## near-interface As_In in a HfO₂/InAs(001) stack with an In-terminated InAs surface, HfO₂ on the lower cation-terminated (001) side of InAs, interface 2, site 0.9 Å into the InAs with a coordination shell of 2 As and 2 O
TASK results
remark: one site in one model; a metastable level in HSE06; the same calculation in HSE06 missed its lab check
trap energy ET − EV for the +1/0 transition, with respect to the InAs valence band: 0.34 eV

## V_As near the Al₂O₃/InAs(001) interface (In-terminated InAs), InAs side of interface 1 (upper cation-terminated (001) face, against Al₂O₃), 5.1 Å deep, coordinated by 4 In
TASK results
remark: one site in one model; the same calculation in HSE06 missed its lab check
trap energy ET − EV for the +1/-1 transition, with respect to the InAs valence band: 0.54 eV